DFT results

[PBE+U] Na5GdO4 [Pmmn]: largest spin moment on one atom = 6.860 μB
[r2SCAN] CoTiVO4 [Imma]: largest spin moment on one atom = 2.530 μB
[PBEsol] K3MoCl6 [Fm-3m]: largest spin moment on one atom = 2.282 μB
[PBE0] ScBiMn2O6 [R3], +3.6% uniaxial strain along [0001], other dimensions held: largest spin moment on one atom = 4.359 μB